Simulation summary

* hexagonal AuC$_{2}$SiTa$_{4}$(11$\bar{2}$0) slab (P$\bar{6}$m2), 4.8-Å-thick slab: HSE DOS within ~0.2 eV of E$_{F}$ 0.282 states/eV per atom
* orthorhombic Ag$_{3}$Au$_{4}$Bi (Pmma), neutral Au-on-Ag antisite (site 3 of 3), periodic cell with 32 atoms: HSE (remark: doubtful) DOS within ~0.4 eV of E$_{F}$ 0.224 states/eV per atom
* orthorhombic AlCuInSc (Pmmm): r²SCAN DOS within ~0.4 eV of E$_{F}$ 0.504 states/eV per atom
* tetragonal Ge$_{3}$LaRu(1 0 0) slab (I4mm), 4.4-Å-thick slab: optB88-vdW vacuum work function 4.20 eV
* tetragonal BaLa$_{2}$S$_{5}$Zn (I4/mcm), Y substitutional on La, on 1 of 8 sublattice sites: r²SCAN substitution energy 0.56 eV
* Zr2TiAu (P4/mmm), (110) surface, 8.8 Å film: r²SCAN γ$_{surf}$ 1.67 J/m²
* tetragonal F$_{5}$Fr$_{2}$OV(1 0 0) slab (I4mm), 6.3-Å-thick slab: r²SCAN ionisation energy 7.75 eV
* tetragonal PbPt$_{5}$Si (P4/mmm), As substitutional on Si, on 1 of 4 sublattice sites: AM05 DOS within ~0.4 eV of E$_{F}$ 0.260 states/eV per atom
* α-FHoS(1 0 0) slab, 7.5-Å-thick slab: r²SCAN (remark: doubtful: the cell isn't fully relaxed) ionisation energy 6.28 eV
* PbFCl-type CaClH (P4/nmm): GGA-PBEsol calculated largest energy gap near the Fermi level 3.603 eV, calculated HOMO-LUMO gap 3.603 eV
* tetragonal CdZr(1 1 0) slab (P4/nmm), 8.7-Å-thick slab: HSE DOS within ~0.2 eV of E$_{F}$ 0.597 states/eV per atom
* rhombohedral CdPb$_{3}$S$_{2}$Se$_{2}$(10$\bar{1}$0) slab (R$\bar{3}$m), 3.6-Å-thick slab: r²SCAN+rVV10 CBM depth below vacuum 4.18 eV
* cubic In$_{7}$Pd$_{3}$ (Im$\bar{3}$m), Ni substitutional on Pd, on 1 of 12 sublattice sites: HISS DOS within ~0.4 eV of E$_{F}$ 0.178 states/eV per atom
* Ca2Cu3Ga (P63/mmc), neutral Ga vacancy, 36-atom cell: r²SCAN DOS within ~0.4 eV of E$_{F}$ 0.448 states/eV per atom
* K2PdS2, (100) film, about 9 Å thick: GGA-PBEsol vacuum work function 2.84 eV
* tetragonal Ba$_{2}$O$_{6}$PbRu (I4/m): PBEsol+DMFT largest persistent d-electron local moment in the paramagnet 2.557 Bohr magnetons, largest instantaneous d-shell magnetic moment 2.850 Bohr magnetons
* RuPt8 (I4/mmm), (110) surface, 5.9 Å film: GGA-PBEsol calculated band gap 0.00 eV
* hexagonal Ca$_{6}$NiSb$_{2}$ (P$\bar{6}$2m), As substitutional on Sb, on 1 of 12 sublattice sites: r²SCAN+SOC (remark: doubtful: it includes the strain energy of another functional's geometry) substitution energy -0.17 eV
* rhombohedral Cl$_{4}$CuLi$_{3}$ (R3m), Br substitutional on Cl (site 4 of 4), on 1 of 16 sublattice sites: HSE (remark: doubtful: it includes the strain energy of another functional's geometry) substitution energy 0.46 eV
* tetragonal F$_{4}$O$_{3}$Pu$_{4}$S (I$\bar{4}$2m): GGA-PBEsol formation enthalpy -3.11 eV/atom
* rhombohedral NZr$_{3}$ (R$\bar{3}$c): GGA-PBEsol DOS within ~0.2 eV of E$_{F}$ 0.815 states/eV per atom, Hill shear modulus 69.22 GPa, E$_{Hill}$ 178.6 GPa, stiffness matrix element C11 231.8 GPa, stiffness matrix element C12 95.98 GPa, stiffness matrix element C13 96.82 GPa
* rhombohedral C$_{4}$Nb$_{2}$TiW (R3m), neutral C vacancy (next to 6 Nb), periodic cell with 32 atoms: r²SCAN average nearest-neighbor outward relaxation at the defect site 0.051 Å, maximum host-atom displacement 0.136 Å
* rhombohedral CdSSeZn (R3m), neutral Se vacancy (site 3 of 4), supercell size: 48 atoms, reference: pure elements: r²SCAN formation energy 2.26 eV
* trigonal C$_{4}$Hf$_{2}$SiTi (P3m1): r²SCAN formation enthalpy -0.30 eV/atom